DFT results

crystal, symmetry, case, theory, thermoelectric power at 900 K and a carrier density of 1e+18 cm⁻³ [μV K⁻¹], thermoelectric power at 900 K and a carrier density of 1e+19 cm⁻³ [μV K⁻¹], thermoelectric power at 900 K and a carrier density of 1e+20 cm⁻³ [μV K⁻¹], thermoelectric power at 900 K and a carrier density of 1e+21 cm⁻³ [μV K⁻¹]
monoclinic SrTe₂F₁₀, C2/c, p-type transport, r2SCAN with spin–orbit coupling, 824, 625, 427, 228